First-principles data

| formula | case | theory | ECN of O | mean bond length around O [angstrom] |
|---|---|---|---|---|
| antipolar orthorhombic (Pbca) Hf0.5Zr0.5O2 doped with 6.25 cat.% Ce | εxx = εyy = -3% referred to the polar phase's (001) plane, this phase's own lowest-energy orientation, one SQS realization, Hf15Zr15Ce2O64 | r2SCAN+rVV10 | 3.4 | 2.140 |
| Y,Ta co-doped antipolar orthorhombic Pbca ZrO2 with 6.25% Y and 6.25% Ta on the cation sites | εxx = εyy = +2% referred to the polar phase's (001) plane, this phase's own lowest-energy orientation, one SQS realization, Zr28Y2Ta2O64 | r2SCAN+rVV10 | 3.4 | 2.156 |